According to r2SCAN0, Cs3RbAu2P2 in Pm (+1.5% biaxial strain in the (001) plane) has a computed smallest direct gap of 2.297 eV.

According to WC, ZnSe in P42/mnm has a frequency of the highest optical mode at Γ in the computed cell of 249.6 cm-1.